DFT results

The band of the bend of OH bonded to Si (the 3rd highest in wavenumber of 3 such; one mode per cell) at the reacting site after the step O-H* + SiMe2(NMe2)2 → O-SiMe(NMe2)2* + CH4 on (101) surface of α-cristobalite SiO$_{2}$ with 4.9 Q³ silanols/nm² (1.6 nm² surface cell) was studied in rev-vdW-DF2 (remark: not checked against measurements; the product may have lower forms; less sure, as it couples to atoms that were held), where its infrared intensity (per cell, field normal to the surface) equals 30 km/mol. The band of the Si-Si stretch of SiH bonded to two Cl and Si (mixed with the motion of the slab's own bonds; symmetric Si-Cl stretch of Cl bonded to Si; one mode per cell) at the reacting site after the step SiH2Cl2(g) → SiHCl2* + H* (at two neighbouring top atoms (bare Si and bare Si)) on otherwise H-saturated Si(111) surface (1.2 nm² surface cell) was studied in r2SCAN+rVV10 (remark: not checked against measurements; this method's intensities are noisy on Si and Ge, and weak ones by twofold or more; the product may have lower forms; less sure, as it couples to atoms that were held), where its infrared intensity (per cell, field normal to the surface) equals 2.0 km/mol. The band of the Hf-O stretch of OH bonded to Hf (mixed with the motion of the slab's own bonds; torsion of OH bonded to Hf; one mode per cell) at the reacting site before the step O-H* + HfCl4 → O-HfCl3* + HCl on hydroxylated ($\bar{1}$11) face of monoclinic-phase HfO$_{2}$ with singly coordinated OH at 2.3 nm⁻² and bridging OH at 2.3 nm⁻² (1.3 nm² surface cell) was studied in rev-vdW-DF2 (remark: not checked against measurements; less sure, as it couples to atoms that were held), where its infrared intensity (per cell, field normal to the surface) equals 14 km/mol. Within PBEsol, the band of the rock of NH2 bonded to Mo (one mode per cell) at the reacting site after the step N-MoCl4* + NH3 → N-MoCl3(NH2)* + HCl (earlier: MoCl5 binds at N-H and loses Cl as HCl; one surface proton had also moved) on β-Si$_{3}$N$_{4}$(0001) with NH$_{2}$ and NH coverages of 6.0 and 6.0 nm⁻² (1.5 nm² surface cell) (remark: not checked against measurements; the product may have lower forms) is found to have an infrared intensity (per cell, field normal to the surface) of 0.1 km/mol.